compound; symmetry; method; result
tetragonal Ga₅Sn₄; I4/mmm, No. 139; r2SCAN meta-GGA; "reflectance (450 nm) 89 %; reflectance (550 nm) 88 %; reflectance (633 nm) 87 %; reflectance (650 nm) 87 %"
trigonal WMo₂Br₁₂; P-31m, No. 162; r2SCAN+U+rVV10; "field gradient Vzz (W) 0.58 ×10²¹ V/m²; field gradient's asymmetry (W) 0.00; field gradient Vzz (Mo) -0.32 ×10²¹ V/m²; field gradient's asymmetry (Mo) 0.00; quadrupole coupling size (Mo) 0.168 MHz; highest NQR line (Mo) 0.050 MHz"
monoclinic Pb₂InNpCl₈; P2/m, No. 10; r2SCAN+U; energy of formation -1.61 eV/atom
rhombohedral CaLaCo₄; R3m, No. 160; r2SCAN meta-GGA; volume 16.5 Å³/atom